Calculated properties

Crystal	Symmetry	Case	Functional	Remark	Result
Eu3Ni4In4	I-43m, #217	-	MACE-MPA-0 (machine-learned potential)	-	atomic volume 23 Å³ per atom
TiCoNiSi6	P3m1	-	AM05	doubtful: the average over energy may be far from the value at the Fermi level itself, and can even change the other way	near-Fermi-level density of states (DOS, window half-width ≈ 0.2 eV) 0.250 states/eV per atom
ordered Mo0.75W0.25S1.25Se0.75	P3m1, #156	under biaxial strain of -1.6% in the (0001) plane	HSE06@PBE	-	computed band-gap energy 1.1 eV
TlGeI3	R3m	-	GW (G₀W₀@LDA)	-	computed minimum direct band gap 1.466 eV
Hg3ZnSe4	P3m1	-	Stillinger-Weber (force field)	-	modulus of rigidity (Hill average) 20.23 GPa; aggregate Young's modulus Y (VRH) 54.11 GPa; C11 89.12 GPa; C12 44.04 GPa; C13 37.71 GPa; C33 82.58 GPa
Ta3Ni2Si	Fd-3m, #227	under an applied pressure of 2.5 GPa	PBEsol	-	cell length a 11.03 angstrom; volumetric mass density 13.64 g/cc; mean nearest-neighbour (NN) spacing 2.510 angstrom; minimum first-shell distance around Ni 2.382 angstrom; longest Ni bond length in the first coordination shell 2.711 angstrom; volumetric change -1.096 %
PtAgCuAl	Pmmm	-	PBEsol	-	near-Fermi-level density of states (DOS, window half-width ≈ 0.2 eV) 0.376 states/eV per atom; Fermi-surface average of v_F 7.019 10⁵ m/s; modulus of rigidity (Hill average) 50.53 GPa; aggregate Young's modulus Y (VRH) 138.0 GPa; Poisson's ratio (Hill) 0.365; longitudinal sound velocity v_l (polycrystalline) 4.545 km/s
ordered BiSbS1.5TeSe0.5	-	sheet	GLLB-SC	-	reciprocal of the direction-averaged inverse hole effective mass 0.327 m₀